With r2SCAN, we obtain for TiGaLaO5 (C2/c) a ΔE_f of -3.1 eV per atom.
Calculations on MoMnTlO6 (P312) with r²SCAN+U yield a ΔE_f of -1.6 eV per atom.
Calculations on GdFrGeS4 (P212121) with r²SCAN+rVV10 yield a ΔE_f of -1.5 eV per atom.
With r²SCAN+rVV10, we obtain for Bi2Cd (C2/m) a ΔE_f of 0.1 eV per atom.
Calculations on MnK2Br6 (P21/c) with r²SCAN+U+rVV10 yield a ΔE_f of -1.3 eV per atom.
With r2SCAN, we obtain for MoLa2Te3O12 (Pnma) a ΔE_f of -2.2 eV per atom.
Calculations on AuICl2 (Pnma) with r²SCAN+rVV10 yield a ΔE_f of -0.3 eV per atom.
Calculations on HgPbNa2Br6 (R3) with r²SCAN+rVV10 yield a ΔE_f of -1.2 eV per atom.
With r2SCAN, we obtain for Ag2GaAl3 (P63/mmc) a ΔE_f of 0.0 eV per atom.
Calculations on Ga4CoSr (Pmma) with r2SCAN yield a ΔE_f of -0.4 eV per atom.
With r²SCAN+U, we obtain for PaAuMnO6 (P42nm) a ΔE_f of -2.0 eV per atom.
Calculations on OsRu3Ba4O12 (R-3m) with r2SCAN yield a ΔE_f of -2.0 eV per atom.
With r2SCAN, we obtain for InAgBa2O4 (P4/mmm) a ΔE_f of -2.1 eV per atom.
Calculations on HgRb3F6 (P21/c) with r2SCAN yield a ΔE_f of -2.3 eV per atom.
With r²SCAN+rVV10, we obtain for C13H14N4OS (P21) a ΔE_f of -0.1 eV per atom.
With r²SCAN+rVV10, we obtain for La2GaSb4 (P-4m2) a ΔE_f of -0.9 eV per atom.
With r2SCAN, we obtain for ordered ZrGa0.5Al1.5 (R-3m) a ΔE_f of -0.6 eV per atom.
With r2SCAN, we obtain for Ca2MgNi3Ge4 (P-4m2) a ΔE_f of -0.5 eV per atom.
With r2SCAN, we obtain for GaNi2Y5 (I4/mcm) a ΔE_f of -0.4 eV per atom.
Calculations on Al9Cu2Ca (I41/amd) with r2SCAN yield a ΔE_f of -0.1 eV per atom.
With r2SCAN, we obtain for Y2MgPd3Al4 (P-4m2) a ΔE_f of -0.7 eV per atom.
With r2SCAN, we obtain for Sc8CSe4S3 (R-3m) a ΔE_f of -1.9 eV per atom.
With r²SCAN+rVV10, we obtain for Rb2ThI5Br (I4mm) a ΔE_f of -1.6 eV per atom.
With r²SCAN+rVV10, we obtain for BiAgMg (R3m) a ΔE_f of -0.1 eV per atom.